The band of the antisymmetric N-H stretch of NH2 bonded to Hf and Si (one mode per cell) at the reacting site after the step N-H* + HfCl4 → N-HfCl3* + HCl on Si(100)-(2×1), with one NH2 and one H on each dimer, and every NH2 on the same side of the row (1.2 nm² cell) was studied in r2SCAN+rVV10 (remark: not checked against measurements; this method's intensities are noisy on Si and Ge, and weak ones by twofold or more; the product may have lower forms), where its out-of-plane IR intensity per cell equals 0.2 km/mol.
The band of the umbrella of CH3 bonded to Si (3 modes per cell) at the reacting site after the step O-H* + SiMe3Cl → O-SiMe3* + HCl on amorphous SiO₂ surface carrying 4.1 × 10¹⁴ OH/cm² (1.5 nm² cell) was studied in PBEsol (remark: not checked against measurements; one small patch, and a learned potential made the glass; the product may have lower forms), where its out-of-plane IR intensity per cell equals 48 km/mol.